Simulation summary

When ScV3O4Cl4 in Fmm2 is calculated with DFT-LDA (remark: doubtful: it includes the strain energy of another functional's geometry), the formation energy referenced to the Pmmn phases of ScOCl and VOCl is 15.58 meV per atom.